First-principles data

GGA-PBEsol run on tetragonal SrZnRhSn2 (space group P4/nmm), (100) facet, 9.1 Å film finished: surface energy σ = 0.93 J/m^2
GGA-PBEsol run on Ta3Ag2, film with its surfaces parallel to the (110) planes, about 7 Å thick, with Cu for the outermost Ag finished: workfunction = 4.57 eV
OFR2 run on SnPtO4 (space group C2/m), sheet, 3 layers (remark: doubtful) finished: hole effective mass (harmonic mean over directions) = 2.256 m_e
SevenNet-0 (machine-learned potential) run on rhombohedral ordered K2.5Li0.5Sb (space group R-3m), Mg at the Li position, 1 in 4 finished: substitution energy = 0.13 eV
r²SCAN run on Sc2HfS4 (space group Cmmm), neutral H interstitial, 28-atom cell finished: displacement d_max of the most displaced host atom = 0.213 Å
optB86b-vdW run on AgPd5InSb (space group I4mm) (remark: doubtful: it includes the strain energy of another functional's geometry) finished: excess enthalpy over a mechanical mixture of I4/mmm Ag6InSb and I4/mmm Pd6InSb = -47.79 meV atom⁻¹
N12 run on Cs3K2AuAs2 (space group R-3m), (11-20) surface, 14.9 Å film (remark: doubtful: it includes the strain energy of another functional's geometry) finished: surface energy σ = 0.24 J/m^2
GGA-PBEsol run on hexagonal Hf3Zr7Ga3Sb3 (space group P-62m) finished: density of electronic states g(E) within roughly 0.4 eV on either side of the Fermi level = 0.604 states/eV per atom